Computed values

CsRbPdCl6 [F-43m]
functional: WC
remark: doubtful: it includes the strain energy of another functional's geometry
formation energy: -1.26 eV per atom

RhMnS4 [P21/c]
functional: GGA-PBEsol
formation energy: -0.69 eV per atom

SnZnSSe [R3m, No. 160]
functional: rev-vdW-DF2
formation energy: -0.51 eV per atom

SnGeS2 [Pmc2_1, No. 26]
functional: r2SCAN+rVV10
remark: doubtful: it includes the strain energy of another functional's geometry
formation energy: -0.44 eV per atom